Computed values

When a bismuth-on-selenium substitution (BiSe) (site 5 of 5) in ordered Ga0.625Al0.375Te0.375Se0.625 (P3m1, trigonal) (1/15 substitution) is calculated with HSE06+D3(BJ) (remark: doubtful: it includes the strain energy of another functional's geometry), the energy of substitution is 2.24 eV.